Calculated properties

O vacancy near the interface of a SiO₂ layer on top of Si₃N₄, interface 1, depth 5.1 Å into a-SiO₂, 2 silicon neighbors by HSE06 (remark: one site in one model; a metastable level; includes a wider rearrangement of the stack; not converged with the cell's size; this method missed its lab check) → E(+2/+1) − E_V, with E_V of amorphous Si₃N₄ 1.03 eV, thermodynamic transition level (+2/+1), energy below the conduction band minimum of amorphous Si₃N₄ 3.42 eV, E(+2/+1) − E_V, with E_V of amorphous SiO₂ 3.42 eV, thermodynamic transition level (+2/+1), energy below the conduction band minimum of amorphous SiO₂ 4.06 eV